Relaxed structures from a DFT study of interstitial Co at the extrinsic stacking fault on (111) in Ge (Fd-3m)

They can include metastable forms and reference structures, such as a clean host or a free molecule. Learned potentials proposed many of the starting structures, and made any amorphous part.

A guest at one site (CoGe168, charge +1, net moment 2 μB), relaxed in r2SCAN:
169
Lattice="12.042 -6.9525 0 0 13.9049 0 0 0 22.9869" pbc="T T T"
Ge 6.025 -3.479 2.425
Ge 10.036 -3.469 2.417
Ge 0.003 -0.002 2.433
Ge 4.03 -0.004 2.411
Ge 8.03 0 2.429
Ge 2.018 3.485 2.408
Ge 6.028 3.477 2.421
Ge 10.032 3.461 2.407
Ge 0.002 6.944 2.42
Ge 8.022 6.946 2.417
Ge 4.015 6.951 2.429
Ge 2.018 10.415 2.409
Ge 8.038 -4.641 3.228
Ge 6.027 -1.163 3.247
Ge 10.037 -1.156 3.247
Ge 0.011 2.334 3.22
Ge 4.018 2.314 3.221
Ge 8.029 2.317 3.248
Ge 2.009 5.793 3.248
Ge 6.019 5.791 3.247
Ge 10.028 5.776 3.219
Ge 0.005 9.267 3.218
Ge 4.022 9.268 3.247
Ge 2.022 12.735 3.21
Ge 6.021 -1.163 5.703
Ge 10.01 -1.144 5.704
Ge 4.072 2.317 5.672
Ge 8.038 2.329 5.706
Ge 0.049 2.435 5.674
Ge 9.978 5.693 5.673
Ge 2.008 5.783 5.706
Ge 5.994 5.805 5.704
Ge 0.024 9.205 5.669
Ge 4.017 9.279 5.704
Ge 8.025 9.266 5.681
Ge 2.033 12.714 5.665
Co 0.002 -0.001 6.109
Ge 8.025 -2.327 6.541
Ge 6.048 1.148 6.541
Ge 10.035 1.168 6.539
Ge 4.006 4.623 6.539
Ge 2.032 8.095 6.541
Ge 6.022 8.116 6.542
Ge 10.016 -5.766 6.586
Ge 4.021 -2.316 6.567
Ge 12.018 -2.251 6.578
Ge 2.06 1.257 6.576
Ge 11.994 4.522 6.576
Ge 7.969 4.635 6.575
Ge 4.009 -2.314 9.039
Ge 8.022 -2.315 9.02
Ge 12.036 -2.31 9.048
Ge 2.011 1.178 9.048
Ge 6.019 1.162 9.019
Ge 10.032 1.162 9.018
Ge 4.011 4.636 9.018
Ge 8.02 4.638 9.046
Ge 12.03 4.622 9.046
Ge 2.004 8.113 9.019
Ge 6.016 8.115 9.02
Ge 10.019 -5.781 9.059
Ge 1.999 -1.154 9.84
Ge 6.019 -1.153 9.844
Ge 10.023 -1.153 9.848
Ge 8.025 2.315 9.846
Ge 2.008 5.798 9.847
Ge 6.011 5.8 9.847
Ge 4.008 9.269 9.844
Ge 8.007 -4.623 9.858
Ge 12.036 -4.629 9.858
Ge 4.023 2.328 9.856
Ge 12.037 2.303 9.856
Ge 10.028 5.796 9.855
Ge 8.022 -4.631 12.307
Ge 12.04 -4.631 12.308
Ge 2.002 -1.155 12.295
Ge 6.02 -1.156 12.296
Ge 10.029 -1.154 12.299
Ge 4.017 2.321 12.305
Ge 8.026 2.319 12.298
Ge 2.007 5.796 12.299
Ge 6.015 5.798 12.299
Ge 10.032 5.796 12.305
Ge -0.001 9.267 12.305
Ge 4.012 9.272 12.296
Ge 12.039 -6.95 13.119
Ge 6.015 -3.472 13.119
Ge 10.03 -3.472 13.118
Ge 4.011 0.001 13.114
Ge 8.023 0.003 13.119
Ge 12.039 -0.003 13.119
Ge 2.007 3.479 13.118
Ge 6.022 3.48 13.119
Ge 10.033 3.475 13.117
Ge 4.01 6.956 13.119
Ge 8.022 6.954 13.117
Ge 2.005 10.431 13.114
Ge 12.041 -6.952 15.596
Ge 6.018 -3.474 15.596
Ge 10.032 -3.475 15.595
Ge 4.012 0.001 15.592
Ge 8.026 0.001 15.595
Ge 12.04 0 15.596
Ge 2.006 3.477 15.595
Ge 6.02 3.478 15.596
Ge 10.034 3.477 15.594
Ge 4.012 6.954 15.595
Ge 8.026 6.954 15.595
Ge 2.005 10.43 15.592
Ge 8.026 -4.633 16.413
Ge 2.007 -1.158 16.412
Ge 6.02 -1.157 16.412
Ge 10.033 -1.158 16.411
Ge -0.001 2.319 16.412
Ge 4.014 2.318 16.412
Ge 8.028 2.319 16.412
Ge 2.007 5.795 16.412
Ge 6.02 5.796 16.411
Ge 10.034 5.795 16.412
Ge 0 9.271 16.412
Ge 4.012 9.272 16.412
Ge 8.027 -4.634 18.869
Ge 2.008 -1.159 18.867
Ge 6.021 -1.158 18.866
Ge 10.034 -1.16 18.865
Ge -0.001 2.317 18.867
Ge 4.014 2.317 18.868
Ge 8.028 2.317 18.866
Ge 2.007 5.793 18.866
Ge 6.021 5.795 18.865
Ge 10.035 5.794 18.867
Ge 0 9.27 18.868
Ge 4.013 9.269 18.866
Ge 10.035 -5.793 19.682
Ge 4.016 -2.318 19.678
Ge 8.027 -2.316 19.681
Ge 2.007 1.158 19.681
Ge 6.023 1.16 19.679
Ge 10.035 1.157 19.678
Ge 0 4.635 19.677
Ge 4.016 4.637 19.678
Ge 8.028 4.635 19.678
Ge 2.007 8.11 19.679
Ge 6.02 8.112 19.681
Ge 0.001 11.589 19.681
Ge 10.034 -5.793 22.139
Ge 4.019 -2.321 22.133
Ge 8.028 -2.316 22.137
Ge 2.009 1.157 22.138
Ge 6.025 1.159 22.135
Ge 10.036 1.152 22.133
Ge 0.002 4.633 22.132
Ge 4.02 4.638 22.133
Ge 8.03 4.633 22.132
Ge 2.008 8.106 22.134
Ge 6.02 8.11 22.137
Ge 0.002 11.587 22.138
Ge 10.037 -3.473 22.948
Ge 4.019 -0.002 22.944
Ge 2.014 3.479 22.942
Ge 10.037 3.47 22.941
Ge 8.027 6.95 22.949
Ge 2.012 10.425 22.942
Ge 6.025 -3.478 22.954
Ge -0.001 0.001 22.956
Ge 8.029 0.001 22.957
Ge 6.025 3.477 22.951
Ge 0.001 6.949 22.95
Ge 4.015 6.953 22.957

A guest at one site (CoGe168, charge +1, net moment 2 μB), relaxed in r2SCAN:
169
Lattice="12.042 -6.9525 0 0 13.9049 0 0 0 22.9869" pbc="T T T"
Ge 6.021 -3.476 2.431
Ge 10.036 -3.478 2.435
Ge 0 -0.001 2.434
Ge 4.014 -0.001 2.433
Ge 8.028 -0.001 2.431
Ge 12.039 -0.001 2.428
Ge 2.007 3.476 2.434
Ge 6.023 3.475 2.432
Ge 10.036 3.477 2.429
Ge 4.013 6.95 2.429
Ge 8.026 6.955 2.428
Ge 2.008 10.427 2.432
Ge 8.028 -4.634 3.247
Ge 2.008 -1.16 3.248
Ge 6.021 -1.159 3.245
Ge 10.034 -1.159 3.247
Ge 4.016 2.317 3.247
Ge 8.031 2.317 3.244
Ge 2.004 5.795 3.241
Ge 6.022 5.794 3.243
Ge 10.032 5.796 3.241
Ge 0 9.268 3.242
Ge 4.016 9.267 3.244
Ge 0.004 2.315 3.253
Ge 8.028 -4.634 5.703
Ge 6.024 -1.161 5.701
Ge 10.033 -1.161 5.703
Ge 0.001 2.316 5.714
Ge 4.031 2.321 5.706
Ge 8.037 2.316 5.7
Ge 2 5.798 5.695
Ge 6.024 5.795 5.697
Ge 10.026 5.796 5.695
Ge 0 9.264 5.697
Ge 4.018 9.261 5.7
Ge 2.011 12.729 5.707
Ge 8.028 -2.318 6.527
Ge 2.024 1.15 6.508
Ge 6.034 1.156 6.52
Ge 10.04 1.155 6.526
Ge 0 4.637 6.525
Ge 4.01 4.646 6.506
Ge 8.027 4.633 6.523
Ge 12.029 4.632 6.505
Ge 2.008 8.113 6.523
Ge 6.026 8.108 6.526
Ge 10.033 8.11 6.525
Ge 4.023 11.577 6.519
Ge 8.016 -2.313 9.005
Ge 12.024 -2.304 9.001
Ge 1.958 1.177 8.986
Ge 6.054 1.164 8.998
Ge 10.046 1.155 9.004
Ge 8.016 4.632 9.001
Ge 11.965 4.626 8.977
Ge 3.981 4.697 8.979
Ge 2.004 8.121 9.001
Ge 6.026 8.101 9.004
Ge 10.013 8.119 9.001
Ge 4.024 11.556 8.997
Ge 8.016 -4.628 9.835
Ge 12.007 -4.617 9.831
Ge 6.009 -1.153 9.837
Ge 10.02 -1.156 9.835
Ge 8.052 2.319 9.829
Ge 4.1 2.405 9.82
Ge 1.973 5.811 9.842
Ge 6.016 5.788 9.834
Ge 10 5.812 9.842
Ge 4.023 9.247 9.829
Ge 0 9.272 9.834
Ge 1.966 12.624 9.81
Co 3.009 0.58 11.062
Ge 8.041 -4.638 12.286
Ge 6.055 -1.176 12.291
Ge 10.046 -1.166 12.286
Ge 0.01 2.312 12.285
Ge 8.062 2.299 12.279
Ge 4.054 2.44 12.312
Ge 1.997 5.817 12.292
Ge 6.02 5.791 12.287
Ge 10.01 5.792 12.293
Ge 0.004 9.276 12.287
Ge 4.047 9.252 12.279
Ge 1.92 12.658 12.301
Ge 10.045 -3.481 13.117
Ge 4.062 -0.019 13.137
Ge 8.049 -0.008 13.121
Ge 12.036 0.01 13.118
Ge 1.995 3.507 13.125
Ge 6.097 3.485 13.145
Ge 10.046 3.48 13.12
Ge 4.016 6.942 13.12
Ge 12.008 6.948 13.124
Ge 8.016 6.956 13.118
Ge 2.039 10.366 13.143
Ge 6.038 10.416 13.12
Ge 10.034 -3.476 15.595
Ge 3.996 0.009 15.614
Ge 8.03 0.002 15.597
Ge 12.036 0.003 15.596
Ge 1.997 3.487 15.602
Ge 6.033 3.479 15.617
Ge 10.036 3.479 15.599
Ge 4.012 6.951 15.599
Ge 8.022 6.956 15.596
Ge 12.028 6.955 15.602
Ge 2.01 10.418 15.615
Ge 6.021 10.427 15.596
Ge 8.029 -4.633 16.418
Ge 12.038 -4.632 16.42
Ge 6.02 -1.157 16.408
Ge 10.034 -1.16 16.418
Ge 4.01 2.335 16.414
Ge 8.036 2.315 16.427
Ge 12.038 2.316 16.424
Ge 2.002 5.803 16.422
Ge 6.02 5.8 16.424
Ge 10.025 5.795 16.421
Ge 4.02 9.266 16.426
Ge 1.989 12.742 16.415
Ge 8.028 -4.634 18.874
Ge 2.005 -1.158 18.874
Ge 6.017 -1.157 18.869
Ge 10.034 -1.159 18.874
Ge -0.001 2.318 18.876
Ge 4.012 2.318 18.873
Ge 8.03 2.316 18.881
Ge 12.04 2.317 18.879
Ge 2.004 5.796 18.877
Ge 6.02 5.795 18.879
Ge 10.031 5.795 18.877
Ge 4.016 9.268 18.88
Ge 10.034 -5.793 19.691
Ge 4.013 -2.317 19.688
Ge 8.026 -2.316 19.686
Ge 2.006 1.159 19.689
Ge 6.02 1.159 19.688
Ge 10.036 1.157 19.693
Ge -0.001 4.635 19.69
Ge 4.012 4.637 19.689
Ge 8.026 4.635 19.692
Ge 12.039 4.636 19.689
Ge 2.007 8.113 19.692
Ge 6.023 8.112 19.693
Ge 10.035 -5.793 22.147
Ge 4.013 -2.317 22.145
Ge 8.027 -2.317 22.145
Ge 2.007 1.158 22.146
Ge 6.02 1.158 22.145
Ge 10.034 1.158 22.148
Ge -0.001 4.634 22.147
Ge 4.013 4.634 22.146
Ge 8.027 4.635 22.148
Ge 2.006 8.111 22.148
Ge 6.021 8.112 22.148
Ge 0 11.588 22.147
Ge 6.021 -3.475 22.961
Ge 10.035 -3.476 22.963
Ge 0.001 0.001 22.963
Ge 4.013 0 22.962
Ge 8.027 0 22.961
Ge 2.007 3.475 22.963
Ge 6.02 3.475 22.962
Ge 10.035 3.476 22.96
Ge -0.001 6.952 22.96
Ge 4.014 6.952 22.96
Ge 8.028 6.954 22.96
Ge 2.008 10.43 22.962
